Simulation summary

With RPA@r²SCAN, we obtain for Mo3WIr2Cu2 (space group C222) an energy of mixing from W2IrCu and Mo2IrCu in the I4/mmm structure of -3.290 meV/atom.